DFT results

r²SCAN+rVV10 run on a single Zr adatom at a close-packed step of Ag(100) (remark: the adatom is metastable, as it's lower once it enters or rearranges the surface; functionals disagree on its spin) finished: first-neighbour Ag distance at the step foot = 2.79 angstrom, q_Bader at the step foot = 1.15 e, magnitude of the Hirshfeld spin moment at the step's foot = 1.42 Bohr magnetons